| compound | case | method | remark | result |
|---|---|---|---|---|
| pristine TiN(100) | bis(ethylcyclopentadienyl)ruthenium adsorbed on a full inhibitor layer of acetone (bound by acetone → C3H5O* + ½ H2; 3.4 per nm²), 1.78 nm² cell | transition-state theory on r²SCAN+rVV10 | not checked against measurements; with estimated vibrations | activation energy of non-dissociative desorption at 250 °C (Arrhenius) 0.59 eV; log10 of the attempt frequency for molecular desorption in s⁻¹ at 250 °C 18.2; decadic logarithm of the molecular desorption rate constant in s⁻¹ at 150 °C 11.2; decadic logarithm of the molecular desorption rate constant in s⁻¹ at 250 °C 12.5 |
| amorphous WO3 with 4.1 OH per nm² (a model of tungsten's native oxide), carrying the product of O-H* + Ru(cymene)(chd) → O-Ru(chd)(cymene·H)* | H2 adsorbed, 1.46 nm² cell | optB88-vdW//r²SCAN+rVV10 | not checked against measurements; one patch of a glass that a learned potential made | molecular adsorption energy (negative if bound) -0.10 eV |
| a-SiO2 with an OH site density of 4.1 sites/nm² | reaction [C8H17O3P]H* + MoCl5 → [C8H17O3P]MoCl4* + HCl at a full inhibitor layer of octylphosphonic acid (bound by OctPO3H2 + OH* → PC8H18O3* + H2O; 4.1 per nm²), less one molecule per cell,, 1.45 nm² cell, gas at 10 Pa | transition-state theory on rev-vdW-DF2//r²SCAN+rVV10 | not checked against measurements; from a constrained structure, not a true saddle; one patch of a glass that a learned potential made; the products lie above the transition state; the reference layer relaxed to a lower form; the slab has a lower form; with estimated vibrations | common logarithm of the forward reaction rate coefficient (per second, from the adsorbed state) at 400 °C 2.0 |
| clean Cu(111) surface | (1-ethyl-1,4-cyclohexadiene)(ethylbenzene)ruthenium adsorbed on a full inhibitor layer of acetylacetone (enol) (bound by Hacac → C5H7O2* + ½ H2; 2.7 per nm²), 1.48 nm² cell | r²SCAN+rVV10 | not checked against measurements | molecular adsorption energy (negative if bound) -0.70 eV |
| amorphous MoO3 with 4.1 OH per nm² (a model of molybdenum's native oxide) | tetrakis(dimethylamido)hafnium adsorbed on a full inhibitor layer of butylphosphonic acid (bound by BuPO3H2 + OH* → PC4H10O3* + H2O; 3.4 per nm²), 1.46 nm² cell, gas at 10 Pa | transition-state theory on optB88-vdW//r²SCAN+rVV10 | not checked against measurements; its electronic state is in doubt; one patch of a glass that a learned potential made; with estimated vibrations | base-10 logarithm of the equilibrium fractional coverage of the intact adsorbate at 250 °C, without reactions -3.4 |
| (0001)-oriented Ru with a (2×2) superstructure of hcp-bound O (one O per four surface Ru atoms) | reaction HfCp(NMe2)3 → C11H22HfN3* + H* (by C-H scission, on the surface's metal atoms; HfCp(NMe2)3 = (cyclopentadienyl)tris(dimethylamido)hafnium), 1.01 nm² cell | r²SCAN+rVV10 | this method missed its lab check on barriers; crowded by its periodic images; the adsorbed molecule has a nearly broken bond | Ea from the adsorbed state 0.49 eV |
| Si(100)-(2×1) surface with one NH2 and one H per dimer and all NH2 groups aligned on one side of the row | MoO2Cl2 adsorbed on a full inhibitor layer of butanethiol (bound by BuSH + NH2* → C4H9S* + NH3; 3.4 per nm²), less one molecule per cell,, 1.18 nm² cell | r²SCAN+rVV10 | not checked against measurements | molecular adsorption energy (negative if bound) -1.17 eV |
| OH-covered wurtzite CoO(0001) (5.7 bridging OH/nm²) as a model for the native oxide on Co | dicarbonyl(cyclopentadienyl)(ethyl)ruthenium adsorbed, 1.40 nm² cell | r²SCAN+rVV10 | - | nearest-neighbour distance from the molecule's H to surface Co 2.33 Å; net Bader charge of the adsorbed molecule -0.04 e |
| amorphous HfO2 with 6.7 OH per nm² | reaction O-H* + MoCl5 → O-MoCl4* + HCl at a full inhibitor layer of acetylacetone (enol) (bound by Hacac + OH* → C5H7O2* + H2O; 3.3 per nm²), 1.19 nm² cell, gas at 10 Pa | transition-state theory on optB88-vdW//r²SCAN+rVV10 | not checked against measurements; a product has no bond to the surface, and might desorb; a surface atom is drawn up, over an unknown barrier; from a constrained structure, not a true saddle; one patch of a glass that a learned potential made; with estimated vibrations | log10 of the back-reaction rate constant in s⁻¹ at 400 °C 2.9 |
| a-Si3N4 with 4.3 NH2/nm² and 4.3 NH/nm² | reaction N-H* + Hf(NMe2)4 → N-Hf(NMe2)3* + HNMe2 (Hf(NMe2)4 = tetrakis(dimethylamido)hafnium) at a full inhibitor layer of benzoic acid (bound by PhCOOH + NH2* → C7H5O2* + NH3; 4.3 per nm²), 1.16 nm² cell, gas at 10 Pa | transition-state theory on r²SCAN+rVV10 | not checked against measurements; from a constrained structure, not a true saddle; its edge-sharing tetrahedra may be unusually reactive; one patch of a glass that a learned potential made; the final products' energy is unknown; the slab has a lower form; with estimated vibrations | log10 of the net rate per site in s⁻¹ at 150 °C, ignoring competing reactions -93.0; log10 of the net rate per site in s⁻¹ at 250 °C, ignoring competing reactions -76.5; log10 of the net rate per site in s⁻¹ at 350 °C, ignoring competing reactions -65.3 |
| clean Co(0001) surface | reaction [C2H3O2]* + CoCp2 → C5H5* + [C2H3O2]Co(C5H5)* (CoCp2 = bis(cyclopentadienyl)cobalt) at a full inhibitor layer of acetic acid (bound by AcOH → C2H3O2* + ½ H2; 6.8 per nm²), less one molecule per cell,, 1.47 nm² cell | r²SCAN+rVV10 | not checked against measurements | reaction energy from the separated reactants to the adsorbed products 0.22 eV |
| hydroxylated monoclinic ZrO2(-111), with 4.5 bridging OH per nm², carrying the product of O-H* + Mo(NMe2)4 → O-Mo(NMe2)3* + HNMe2 | reaction Mo(NMe2)3* + H2 → MoH(NMe2)2* + HNMe2 (with further changes of bonds), 1.33 nm² cell | HSE06-D3(BJ)//r²SCAN+rVV10 | not checked against measurements; a barrierless path may exist; a bond of the adsorbed molecule is much longer than in the gas; includes a rearrangement of the surface; the precursor's own reaction is doubtful | Ea from the adsorbed state 0.66 eV |
| clean W(110) surface | reaction Mo(C6H6)2 → C12H11Mo* + H* (by C-H scission) at a full inhibitor layer of butanethiol (bound by BuSH → C4H9S* + ½ H2; 6.1 per nm²), 1.48 nm² cell, gas at 10 Pa | transition-state theory on rev-vdW-DF2//r²SCAN+rVV10 | not checked against measurements; a structure isn't fully relaxed; from a constrained structure, not a true saddle; the final products' energy is unknown; the inhibitors move aside, over an unknown barrier; with estimated vibrations | log10 of the net rate per site in s⁻¹ at 150 °C, ignoring competing reactions -73.9; log10 of the net rate per site in s⁻¹ at 250 °C, ignoring competing reactions -59.9; log10 of the net rate per site in s⁻¹ at 350 °C, ignoring competing reactions -50.3 |
| pristine NiAl(110) | reaction Hf(NMe2)4 → Hf(NMe2)3* + NMe2* (Hf(NMe2)4 = tetrakis(dimethylamido)hafnium) at a full inhibitor layer of butanethiol (bound by BuSH → C4H9S* + ½ H2; 6.5 per nm²), less one molecule per cell,, 0.92 nm² cell, gas at 10 Pa | transition-state theory on rev-vdW-DF2//r²SCAN+rVV10 | not checked against measurements; a lower path may exist; a product has no bond to the surface, and might desorb; a surface atom is drawn up, over an unknown barrier; an inhibitor lifts off the surface, over an unknown barrier; an unconfirmed saddle; includes a rearrangement of the surface; the inhibitors move aside, over an unknown barrier; the reference layer relaxed to a lower form; with estimated vibrations | log10 of the back-reaction rate constant in s⁻¹ at 250 °C 8.6 |
| CoSi2(111) (bare, Si-Co-Si termination) | reaction [C6H6N]* + MoCl5 → Cl* + [C6H6N]MoCl4 at a full inhibitor layer of aniline (bound by aniline → C6H6N* + H*; 3.6 per nm²), less one molecule per cell,, 1.10 nm² cell | optB88-vdW//r²SCAN+rVV10 | not checked against measurements | ΔE_rxn (separated reactants → separated products) -0.06 eV |
| clean Mo(110) surface | reaction AlCl3 → AlCl* + Cl* + Cl* at a full inhibitor layer of (dimethylamino)trimethylsilane (bound by SiMe3(NMe2) → SiC5H14N* + ½ H2; 2.0 per nm²), 1.54 nm² cell | r²SCAN+rVV10 | the inhibitors move aside, over an unknown barrier | Bader atomic charge of the Al atom taking part in the reaction, at the transition state 1.59 e; Bader atomic charge of the Cl atom taking part in the reaction, at the transition state -0.74 e |